Computed values

We ran r²SCAN on ordered Ba0.5Sr0.5NiSn (P2_1/m) ((2+2) SL) and found that its nearest-neighbor distance averaged over Ba atoms is 2.968 Å and its nearest-neighbor distance averaged over Sr atoms is 2.933 Å.